Computed values

| Formula | Functional | Remark | Result |
|---|---|---|---|
| a-Zr0.84Ti0.16O2 | r²SCAN with HSE06's shift | a learned potential made the glass | calculated Tauc gap energy E_T 4.33 eV; refractive index n at λ = 633 nm 2.227 |
| a-SiO2-CaO-P2O5 (34.1 mol% CaO and 9.9 mol% P2O5, balance SiO2) | r²SCAN with HSE06's shift | a learned potential made the glass | calculated Tauc gap energy E_T 6.99 eV; refractive index n at λ = 633 nm 1.561 |
| a-SnO2-HfO2-In2O3-WO3 (25.4 mol% HfO2, 8.5 mol% WO3 and 5.8 mol% In2O3, balance SnO2) | r²SCAN with HSE06's shift | a learned potential made the glass | calculated Tauc gap energy E_T 3.37 eV; refractive index n at λ = 633 nm 2.064 |
| a-SnO2-ZnO-WO3-Al2O3 (23.1 mol% ZnO, 22 mol% WO3 and 9.9 mol% Al2O3, balance SnO2) | r²SCAN with HSE06's shift | a learned potential made the glass | calculated Tauc gap energy E_T 3.79 eV; refractive index n at λ = 633 nm 1.983 |
| a-S62Sb38 | r²SCAN with HSE06's shift | a learned potential made the glass; this method failed a lab check: Tauc gap, between like materials | calculated Tauc gap energy E_T 2.03 eV |
| a-TiO2-Ta2O5-BaO (23.5 mol% Ta2O5 and 21 mol% BaO, balance TiO2) | r²SCAN with HSE06's shift | a learned potential made the glass | calculated Tauc gap energy E_T 4.28 eV; refractive index n at λ = 633 nm 2.153 |
| amorphous B2O3-doped SiO2 (8.1 mol% B2O3) | r²SCAN with HSE06's shift | a learned potential made the glass | calculated Tauc gap energy E_T 8.48 eV; refractive index n at λ = 633 nm 1.447 |
| amorphous Ge52Ti30Hf18 oxide | r²SCAN with HSE06's shift | a learned potential made the glass | calculated Tauc gap energy E_T 4.42 eV; refractive index n at λ = 633 nm 1.929 |
| a-La2O3-MgO-SiO2 (42.6 mol% MgO and 10.3 mol% SiO2, balance La2O3) | r²SCAN with HSE06's shift | a learned potential made the glass | calculated Tauc gap energy E_T 5.08 eV; refractive index n at λ = 633 nm 1.989 |
| amorphous Al56Zr25Hf19 oxide | r²SCAN with HSE06's shift | a learned potential made the glass | calculated Tauc gap energy E_T 5.62 eV; refractive index n at λ = 633 nm 1.898 |
| a-Ta2O5-Y2O3-ZrO2 (29.1 mol% ZrO2 and 23.1 mol% Y2O3, balance Ta2O5) | r²SCAN with HSE06's shift | a learned potential made the glass | calculated Tauc gap energy E_T 4.88 eV; refractive index n at λ = 633 nm 2.092 |
| amorphous Al74Si18B8 oxynitride with 34% N | r²SCAN with HSE06's shift | a learned potential made the glass | calculated Tauc gap energy E_T 4.93 eV; refractive index n at λ = 633 nm 1.780 |
| amorphous La2O3/Ta2O5/Y2O3-doped ZrO2 (12.3 mol% La2O3, 5.6 mol% Ta2O5 and 5.6 mol% Y2O3) | r²SCAN with HSE06's shift | a learned potential made the glass | calculated Tauc gap energy E_T 5.14 eV; refractive index n at λ = 633 nm 2.123 |
| a-Te47Sb41S12 | r²SCAN with HSE06's shift | a learned potential made the glass; this method failed a lab check: Tauc gap, between like materials | calculated Tauc gap energy E_T 0.805 eV |
| a-Si0.86Zr0.14O0.35N1.1 | r²SCAN with HSE06's shift | a learned potential made the glass | calculated Tauc gap energy E_T 3.56 eV; refractive index n at λ = 633 nm 2.049 |
| a-ZrO2-SrO-SiO2 (33 mol% SrO and 15 mol% SiO2, balance ZrO2) | r²SCAN with HSE06's shift | a learned potential made the glass | calculated Tauc gap energy E_T 5.50 eV; refractive index n at λ = 633 nm 1.904 |
| amorphous Zr84Y16 oxide | r²SCAN with HSE06's shift | a learned potential made the glass | calculated Tauc gap energy E_T 5.11 eV; refractive index n at λ = 633 nm 2.157 |
| amorphous Y50Zr50 oxide | r²SCAN with HSE06's shift | a learned potential made the glass | calculated Tauc gap energy E_T 5.22 eV; refractive index n at λ = 633 nm 2.101 |
| a-Si0.68Ca0.26B0.06O0.77N0.63 | r²SCAN with HSE06's shift | a learned potential made the glass | calculated Tauc gap energy E_T 5.32 eV; refractive index n at λ = 633 nm 1.780 |
| amorphous Ta50Ga34Nb16 oxide | r²SCAN with HSE06's shift | a learned potential made the glass | calculated Tauc gap energy E_T 4.53 eV; refractive index n at λ = 633 nm 2.030 |
| a-Ta2O5-HfO2-SiO2 (35 mol% HfO2 and 19 mol% SiO2, balance Ta2O5) | r²SCAN with HSE06's shift | a learned potential made the glass | calculated Tauc gap energy E_T 4.95 eV; refractive index n at λ = 633 nm 1.965 |
| amorphous Hf43La25Ta25Si7 oxide | r²SCAN with HSE06's shift | a learned potential made the glass | calculated Tauc gap energy E_T 5.13 eV; refractive index n at λ = 633 nm 2.049 |
| a-Si0.56Zr0.23Sr0.16Mg0.05O0.65N0.76 | r²SCAN with HSE06's shift | a learned potential made the glass | calculated Tauc gap energy E_T 3.73 eV; refractive index n at λ = 633 nm 2.020 |
| a-Si0.54Ca0.2Zr0.16B0.1O1.11N0.43 | r²SCAN with HSE06's shift | a learned potential made the glass | calculated Tauc gap energy E_T 4.23 eV; refractive index n at λ = 633 nm 1.797 |